r²SCAN gives an O atom (neighbours Ga at 1.90 Å (which has 4 O), Ga at 1.91 Å (4 O), Zn at 2.06 Å (4 O); 2.42 Å from the defect) at interstitial H (charge 0; as H on metal; nearest metals Zn at 1.6 Å, In at 2.0 Å, Zn at 2.5 Å, Zn at 2.7 Å and Ga at 3.0 Å) in a-InGaZnO4 (remark: a learned potential made the glass; the structure isn't a minimum in HSE06; this form is never the stable one in HSE06) a ¹⁷O isotropic hyperfine coupling constant of -31.9 MHz, a ¹⁷O hyperfine principal value (smallest in magnitude) of -10.8 MHz, a principal ¹⁷O HFCC (middle in magnitude) of -10.9 MHz and a largest-magnitude ¹⁷O A-tensor principal component of -73.9 MHz. GGA-PBEsol gives a surface step running in the [010] direction on the (100) facet with aluminum termination of RuAl in Pm-3m (unreconstructed, one layer high, from the vicinal (501) surface with terraces 14.9 Å wide, second lowest-energy edge termination in PBEsol at midway chemical potentials, whose least coordinated atom is Al with 8 neighbours, with 0.5 fewer Al atoms per period than the crystal and its terraces would have, for the Ru atom with 10 neighbours within 3.09 Å) a displacement Δz from the ideal bulk site along the outward normal of the vicinal surface of -0.04 angstrom, a mean bond strain with respect to the bulk crystal of -1.5 % and an occupied d-band center relative to the Fermi level of -1.96 eV. PBEsol ΔSCF on HSE06 geometries predicts that an O atom (bonded to 3 Si at 1.82 to 1.83 Å; 5.0 Å from the defect's centre; 3.3 Å into the amorphous SiO2 from the interface) at an O vacancy (charge +2; 0.5 Å into the monoclinic HfO2 from the interface) in a stack of m-HfO2(001) on a-SiO2 (remark: atoms' shifts narrowly missed their lab check; one small model of the interface; atoms move off their sites) has a final-state contribution to the O 1s core-level shift relative to the same atom without the defect of -0.59 eV. PBEsol ΔSCF on r2SCAN+rVV10 geometries predicts that a surface Hf atom (bonded to 7 O and H; 2.0 Å below the adsorbate-free surface's top heavy atom) beside intact adsorbed trisilylamine on monoclinic HfO2(-111) hydroxylated to 2.3 bridged and 2.3 terminal OH groups/nm² (0.76 nm⁻² coverage) (remark: its lab check passed, but had no case like this; its calibration, in a metal, may not carry over; less sure for a transition metal in a compound) has a binding energy E_b of the hafnium 4f7/2 level with respect to the vacuum level of the surface without adsorbates (calibrated to one measured line) of 21.13 eV. transition-state theory on rev-vdW-DF2//r2SCAN+rVV10 predicts that tricarbonyl(trimethylenemethane)ruthenium adsorbed on a full inhibitor layer of octylphosphonic acid (bound by OctPO3H2 + OH* → PC8H18O3* + H2O; 0.7 per nm²) on methylated amorphous SiO2 with 2.8 Si-CH3/nm² and 1.4 OH/nm² (model of SiOCH) (1.45 nm² of surface per supercell) (remark: not checked against measurements; one patch of a glass that a learned potential made; the slab may have a lower form; with estimated vibrations) has a lg(k_des/s⁻¹), molecular desorption, T = 150 °C of 12.1. r²SCAN predicts that an extra gallium atom in CH2-bridged organosilicate glass (SiCOH) with a CH2 bridge fraction of 0.25 (charge +3 e, most stable site in each amorphous cell, cell-averaged) (remark: this method missed its lab check; the glass is a bond-switching model) has a nearest-neighbor distance of Ga of 2.01 angstrom. r2SCAN+rVV10 gives polar o-ZrO2 co-doped with cation-site Ga (12.5%) and anion-site F (6.25%) (cell and ions relaxed to zero stress, single Zr28Ga4O60F4 SQS cell) a mean atomic charge of Ga from Bader analysis of 2.02 e, a mean atomic charge of Zr from Bader analysis of 2.69 e, a mean atomic charge of O from Bader analysis of -1.34 e and a mean atomic charge of F from Bader analysis of -0.80 e. PBE0-D3(BJ) predicts that the gas-phase reaction SiH3(NiPr2) + NH3 → SiH3(NH2) + HNiPr2 has a modulus of the imaginary harmonic frequency of the transition structure of 1260 cm⁻¹, a N-H distance of the breaking bond at the TS of 1.335 angstrom, a Si-N distance of the breaking bond at the TS of 1.894 angstrom, an interatomic distance between nitrogen and hydrogen in the transition state, for the bond that forms of 1.242 angstrom and an interatomic distance between silicon and nitrogen in the transition state, for the bond that forms of 2.052 angstrom.